DFT results

| Compound | Functional | Bulk modulus K [GPa] | measured |
|---|---|---|---|
| 2H-Au | DFT (PBEsol) | 173 | Au (Fm-3m): bulk modulus 165 GPa |